{"compound": "SrPtTeO₆", "space_group": "P312", "method": "DFT-r2SCAN", "hole mass (harmonic mean over directions) [m_e]": 3.374, "shear modulus (Hill average) [GPa]": 47.77, "Young's modulus (Hill average) [GPa]": 124.9, "elastic constant C11 [GPa]": 227.5, "elastic constant C12 [GPa]": 119.5}